A C atom (in CO; bonded to O, and to 3 W of the surface) of reacted Mo(CO)6 (split into C5MoO5 (on W) and CO (on W)) on bare W(110) (coverage 0.88 per nm²) was studied in PBEsol ΔSCF on r2SCAN+rVV10 geometries (remark: its lab check passed, but had no case like this; other products may be lower), where its C 1s core-level binding energy (CLBE, Fermi-level reference, aligned to one measured peak) equals 285.38 eV.

Within transition-state theory on rev-vdW-DF2//r2SCAN+rVV10, the reaction RuO4 → RuO3* + O* on clean (010) surface of orthorhombic NiSi (Pnma, b < a and b < c) (surface cell area 1.13 nm², p = 10 Pa) (remark: this method missed its lab check on sticking probabilities; a higher saddle may lie on the way; a structure isn't fully relaxed; its electronic state is in doubt; other bonds change too; the adsorbed molecule has a nearly broken bond; the slab has a lower form) is found to have a log10 of the net rate per site in s⁻¹ at 150 °C, ignoring competing reactions of 4.3, a log10 of the net rate per site in s⁻¹ at 250 °C, ignoring competing reactions of 4.3, a log10 of the net rate per site in s⁻¹ at 350 °C, ignoring competing reactions of 4.2 and a log10 of the net rate per site in s⁻¹ at 450 °C, ignoring competing reactions of 4.2.

the aqueous cleavage of the Si-Cl bond of Si(OSiH3)2(OH)-Cl (a cluster model of SiO2 with leftover Cl) by acid hydrolysis with H3O⁺ (plus 3 explicit H2O, etchant conc. 1 M, proceeding associatively) was studied in PBE0-D3(BJ)/SMD//B3LYP-D4 (remark: this method missed its lab check; probably too high, as the hydronium must stay beside the bond), where its G_rel of the reactant complex (RC) at 25 °C, with the infinitely separated reactants set to zero equals 31.8 kJ mol⁻¹, its activation free energy from the separated reactants to the first transition state (Si–O bond formation) at 25 °C equals 67.7 kJ mol⁻¹, its free energy of the adduct intermediate relative to the isolated reactants at 25 °C equals 58.8 kJ mol⁻¹, its relative Gibbs energy of TS2 (Si-Cl cleavage and H transfer, 25 °C, separated reactants = 0) equals 69.5 kJ mol⁻¹ and its Gibbs free energy of the product complex relative to the separated reactants at 25 °C equals 25.7 kJ mol⁻¹.

Pt on Ga's site in InGaZnO4 (P2/m) (with its cations ordered, net spin 1 μB at charge +2 and 0 μB at charge +1) was studied in DFT-HSE06 (remark: such barriers missed their lab check, and real ones can be far lower), where its E_b,n (classical, CC diagram, q = +2 before capture) equals 0.59 eV, its Marcus electron-capture barrier, q = +2 equals 0.77 eV, its height of the crossing point above the initial-state minimum in the configuration coordinate diagram, hole capture at q = +1 equals 0.06 eV and its ΔE_b for h⁺ capture (Marcus), initial charge state +1 equals 0.07 eV.

Within rev-vdW-DF2 on r2SCAN+rVV10 geometries, one Ne atom in hydrogenated amorphous silicon, with 10% H (modelled as H12Si108) (at one cell's bottleneck, in a ring of 9 Si atoms, centred 2.25 Å from the nearest atom of the undisturbed glass, closest contact Ne to Si 2.47 Å) (remark: not checked against measurements; a learned potential made the glass) is found to have an overall permeation barrier along the optimal minimum-energy path (MEP) through the glass, referenced to the isolated gas species of 2.62 eV and a migration barrier from the lowest-energy site to the highest saddle point on the most favorable path through the glass of 2.60 eV.

CO-precovered Mo(110) (9.1 CO per nm²) with adsorbed Mo(CO)6 (slab cell with a surface area of 1.75 nm²) was studied in RPBE//rev-vdW-DF2 (remark: a rough estimate, and no saddle; the path's top lies elsewhere), where its energy cost of forcing the molecule through the layer, with respect to the gas equals 2.70 eV.

An O atom (bonded to 1 In and 3 Zn; 2.66 Å from the defect) at an O vacancy holding two H (charge 0; as two H on metals; the missing O was bonded to 3 In and 1 Zn; nearest metals In at 2.1 Å, Zn at 2.1 Å, In at 2.2 Å, In at 2.6 Å and Zn at 2.9 Å) in amorphous ternary oxide containing indium and zinc in a mole ratio of 1 to 3 was studied in HSE06 on r2SCAN geometries (remark: such values missed their lab check; a learned potential made the glass), where its oxygen-17 quadrupolar coupling C_Q equals 3.85 MHz.

The reaction SiCl3CH3(g) → SiCl2CH3* + Cl* (dissociative adsorption) at two neighbouring top atoms (bare C and bare C) on otherwise H-covered 4H-SiC(000-1) (in-plane supercell area 0.98 nm²) was studied in r2SCAN+rVV10, where its Bader atomic charge Q(Si) of the reacting atom in the transition-state structure equals 2.92 e and its Bader atomic charge Q(Cl) of the reacting atom in the transition-state structure equals -0.60 e.

Within ωB97M-V/SMD//B3LYP-D4, the aqueous cleavage of the Si-N bond of Si(OH)3-NHSiH3 (a cluster model of silicon nitride) by water (3 further explicit waters, in pure water, associative path) (remark: this method missed its lab check; ωB97M-V's Si-N barriers are far below those from measured etch rates) is found to have a gas-phase electronic contribution to ΔG‡ at 25 °C of 27.4 kJ mol⁻¹, an implicit solvation term in ΔG‡ (25 °C) of 8.3 kJ mol⁻¹, a ZPE contribution to ΔG‡ at 25 °C of 4.8 kJ mol⁻¹, a finite-temperature enthalpy correction to the Gibbs free energy barrier (without ZPVE) at 25 °C of -4.6 kJ mol⁻¹ and an entropy term (-TΔS) of the free energy barrier at 25 °C of 53.0 kJ mol⁻¹.

A Zn atom (bonded to 4 O at 1.92 to 2.14 Å) in amorphous In-Ga-Zn oxide (In:Ga:Zn = 2:1:3) (defect-free, quenched sample 1) was studied in LAK on r2SCAN geometries (remark: such values missed their lab check; a learned potential made the glass), where its ⁶⁷Zn quadrupolar coupling constant C_Q equals 24.4 MHz.

Within scalar-relativistic r2SCAN, the isolated neutral Tc–Pt diatomic system (lowest state found, a positive value means Pt is the positive end of the dipole) is found to have a dipole moment μ at an interatomic distance of 1.5 Å of 1.06 D, a dipole moment μ at an interatomic distance of 1.6 Å of 1.00 D, a dipole moment μ at an interatomic distance of 1.8 Å of -0.95 D, a dipole moment μ at an interatomic distance of 2 Å of -1.79 D and a dipole moment μ at an interatomic distance of 2.2 Å of -2.65 D.

Within RPBE on r2SCAN+rVV10 geometries, an Au adatom on suspended graphene containing a divacancy (DV) (remark: not checked against measurements; leaving the opening costs more) is found to have a barrier to cross the sheet from its landing position of 0.00 eV.

Within RPBE//r2SCAN+rVV10, the reaction Cu(Me2amd)* → Cu(Me2amd)(g) (Me2amd = N,N'-dimethylacetamidinate) at the added Cu atom (originally bonded to 3 Cu) on Cu(111) with one atom added on the surface (1.37 nm² slab cell) (remark: not checked against measurements) is found to have an energy required for desorption of the etch product of 1.40 eV.

Within PBEsol ΔSCF on r2SCAN+rVV10 geometries, a surface Ir atom (bonded to O and 9 Ir, and to Ge of the adsorbate; 1.1 Å below the adsorbate-free surface's top heavy atom; one of 2 alike) beside reacted GeH4 (split into GeH2 (on Ir) and 2 × H (on Ir)) on (2×2)-O_fcc/Ir(111) at θ_O = 0.25 (areal coverage of 0.98 per square nanometer) (remark: its lab check passed, but had no case like this; other products may be lower) is found to have an Ir 4f7/2 core-level binding energy (CLBE, Fermi-level reference, aligned to one measured peak) of 60.79 eV and an Ir 4f7/2 BE shift from the substrate signal of -0.02 eV.

a free-standing (110) slab of monoclinic (P21/c) ZrO2 with 7 cation layers (clean slab) was studied in r2SCAN+rVV10 (remark: not checked against measurements), where its surface energy (mean of both faces) equals 1.88 J/m2, its ΔE vs. bulk monoclinic (P21/c) equals 647.3 meV per cation and its absolute difference in E_vac between the top and bottom surfaces equals 0.07 eV.

The reaction BuSH → SBu* + H* (by S-H scission; BuSH = butanethiol) on (0001) surface of wurtzite CoO bearing 5.7 bridging OH groups per square nanometre, representing cobalt native oxide (surface cell area 1.40 nm², p = 10 Pa) was studied in transition-state theory on r2SCAN+rVV10 (remark: this method missed its lab check on sticking probabilities; a lower path may exist; an unconfirmed saddle; includes a rearrangement of the surface; with estimated vibrations), where its log10 of the frequency factor for reaction of the adsorbed molecule in s⁻¹ at 250 °C equals 12.5 and its log10(k/s⁻¹) from the adsorbed state at 250 °C equals 10.5.

Within RPBE//rev-vdW-DF2, CH2OH* -> HCHO* + H* on RhSi(011) with the MnP structure, Si-terminated, in the b < a < c setting (remark: not checked against measurements) is found to have a reaction energy relative to isolated adsorbed species, without coadsorbate interactions of -0.21 eV.

the gas-phase dissociation Ti(OEt)⁻ → Ti⁻ + OEt was studied in ωB97M-V//ωB97X-D3(BJ) (remark: not checked against measurements; a structure keeps a stray imaginary mode), where its energy of dissociation at 0 K equals 4.49 eV.

Within rev-vdW-DF2, the band of the skeletal bend at N bonded to two C and Hf (mixed with the skeletal bend at Hf bonded to five C, two N and O; one mode per cell) at the reacting site before the step O-H* + O-Hf(C5H5)(NMe2)2* → (O)2Hf(C5H5)(NMe2)* + HNMe2 (earlier: HfCp(NMe2)3 binds at O-H and loses NMe2 as HNMe2) on amorphous SiO2 with 4.1 OH per nm² (1.5 nm² cell) (remark: such values missed their lab check in r2SCAN+rVV10; one small patch, and a learned potential made the glass; less sure, as it couples to atoms that were held) is found to have a harmonic frequency of 306 cm⁻¹.

Within rev-vdW-DF2, substitutional Ge at the Zr site 4.6 Å below the Si-terminated ZrSi2(021) surface (axes c < a < b) (remark: metastable, as a structure with a displaced host atom lies lower) is found to have a height of the germanium atom over the uppermost atoms of the pristine surface of -4.32 Å, a Δr(Ge) relative to the lattice site of 0.48 Å, a distance from the germanium atom to its nearest silicon neighbor of 2.60 Å, a partial charge on Ge from Bader analysis of 0.03 e and a largest atomic displacement in the host lattice of 0.25 Å.

Within r2SCAN+rVV10, the removal of one surface atom as TiCl(g) on rearranged form of bare C54-TiSi2(001), after adsorbing 7.7 Cl per nm² (1.57 nm² cell) (remark: not checked against measurements; a rebuilt layer, which a real surface needn't reach; an upper bound) is found to have a removal energy at the easiest site found, with any ligands taken from the surface of 6.07 eV.

Within DFT-r2SCAN, antisite O on the N sublattice (O_N) in sinoite (Si2N2O) (C1-symmetric defect with net charge +1) is found to have a mean separation of the defect's oxygen atom from 3 neighbouring silicon atoms of 1.784 Å and a net μ_spin of 0 Bohr magnetons.

A recoil event initiated on the magnesium sublattice of cubic MgO (Fm-3m) (PKA bonded to 6 O, 184-atom supercell, T = 0 K, recoil about 3° off [100] and 3° from the direction to a bonded neighbor, impact parameter 0.1 Å with the O atom 2.1 Å ahead) was studied in r2SCAN molecular dynamics (remark: this method missed its lab check in oxides; from the kinematics of one head-on collision with a free atom), where its minimum incident H ion energy to transfer the threshold displacement energy (any surviving defect) equals 732 eV, its minimum incident He ion energy to transfer the threshold displacement energy (any surviving defect) equals 231 eV, its minimum incident B ion energy to transfer the threshold displacement energy (any surviving defect) equals 131 eV, its minimum incident F ion energy to transfer the threshold displacement energy (any surviving defect) equals 114 eV, its minimum incident Ar ion energy to transfer the threshold displacement energy (any surviving defect) equals 119 eV and its minimum incident As ion energy to transfer the threshold displacement energy (any surviving defect) equals 151 eV.

Within RPBE//r2SCAN+rVV10, the etch step (*Si)2SiF2 + H2O(g) → (*Si)SiF2(OH) + *SiH (H2O breaking the Si-Si back bond; once the site has reacted with 1 F2) on F-Si(111) surface with each top Si atom singly terminated (A_cell = 1.15 nm²) (remark: r2SCAN+rVV10 missed its lab check on barriers; a higher saddle may lie on the way; an adsorbed atom starts beneath the surface; other bonds change too; the saddle covers only a later part of the step; the saddle covers only part of the step) is found to have a reverse activation barrier of 1.36 eV.